Simulation summary

With LAK with a full core hole on r2SCAN geometries, we obtain for an O atom (of a hydroxyl; neighbours In at 2.21 Å (which has 6 O), In at 2.22 Å (6 O), Ga at 2.23 Å (5 O); H at 0.965 Å; 0.96 Å from the defect) at interstitial H (charge +1; as a hydroxyl; nearest metals Ga at 2.6 Å, In at 2.7 Å, In at 2.7 Å, Ga at 3.0 Å and Zn at 3.4 Å) in amorphous InGaZnO₄ (1 eV broadening, energies calibrated against the measured ZnO peak) (remark: such values missed their lab check; a learned potential made the glass; includes a lasting rearrangement of the glass) a leading-edge position of the O K-edge XAS at σ_abs = 0.25 Mb of 533.06 eV, an O K-edge absorption centroid position in the 528–548 eV window of 539.46 eV, a position of the 1st of 3 absorption peaks at the O K edge of 534.7 eV, an energy of the 2nd of 3 peaks in the O K-edge XANES of 539.6 eV and a position of the 3rd of 3 oxygen K-edge X-ray absorption peaks of 545.9 eV.